Simulation summary

* Fe$_4$Rh$_3$Ir$_9$ (space group #221): r²SCAN total magnetic moment per atom 0.00 μ_B/atom
* LaNdCo$_3$ (space group #36): r²SCAN (remark: 4f moments left out) total magnetic moment per atom 0.00 μ_B/atom
* Ba$_2$Y$_2$S$_5$ (space group #12): r²SCAN total magnetic moment per atom 0.00 μ_B/atom
* MgV2Se3 (space group P63/mcm): r2SCAN+rVV10 total magnetic moment per atom 0.00 μ_B/atom